amorphous ternary oxide containing indium and gallium in a mole ratio of 1 to 1, In atom (bonded to 4 O; 3.10 Å from the defect) at an O vacancy holding two H (charge 0; as two H on metals; the missing O was bonded to 2 In and 1 Ga; nearest metals Ga at 1.9 Å, In at 2.1 Å, In at 2.2 Å, Ga at 3.6 Å and In at 3.7 Å) | LAK on r²SCAN geometries (remark: such values missed their lab check, which had only other elements; a learned potential made the glass) | quadrupole coupling C_Q of ¹¹⁵In: -332 MHz
amorphous phase of InGaZnO4 (270 K/ps quench), In atom (bonded to 5 O at 2.05 to 2.20 Å), non-defective cell, melt-quench realization 7 | HSE06 on r²SCAN geometries (remark: such values missed their lab check, which had only other elements; a learned potential made the glass; the sign means little, as η is near 1) | quadrupole coupling C_Q of ¹¹⁵In: 197 MHz
amorphous In-Ga-Zn-O (In:Ga:Zn = 2:1:3), In atom (bonded to 6 O; 3.78 Å from the defect) at interstitial H (charge +1; as a hydroxyl; nearest metals Ga at 2.4 Å, In at 2.6 Å, In at 2.7 Å, In at 2.8 Å and In at 3.1 Å) | LAK on r²SCAN geometries (remark: such values missed their lab check, which had only other elements; a learned potential made the glass) | quadrupole coupling C_Q of ¹¹⁵In: -222 MHz
amorphous In-Ga-Zn-O (In:Ga:Zn = 2:1:2), In atom (bonded to 5 O; to 6 O without the defect; 2.54 Å from the defect) at an O vacancy (charge +2; the missing O was bonded to 3 In; nearest metals In at 2.5 Å, In at 2.5 Å, In at 2.5 Å, In at 3.3 Å and Zn at 3.4 Å) | HSE06 on r²SCAN geometries (remark: such values missed their lab check, which had only other elements; a learned potential made the glass; includes a lasting rearrangement of the glass; the sign means little, as η is near 1) | quadrupole coupling C_Q of ¹¹⁵In: -314 MHz